Calculated properties

magnesium aluminum oxide spinel [Fd-3m, no. 227], arsenic-on-oxygen substitution
functional: DFT-r2SCAN
remark: the spin is unsure
on-site magnetic moment of As in the 0 charge state, integrated over the PAW sphere: 0.36 μ_B

indium gallium zinc oxide (ZnInGaO4) [R3m, no. 160], arsenic-on-oxygen substitution, on the 3a site with 1 Ga + 3 Zn neighbours at a mean 1.98 Å
functional: DFT-r2SCAN
remark: this charge state isn't settled
on-site magnetic moment of As in the 0 charge state, integrated over the PAW sphere: 0.31 μ_B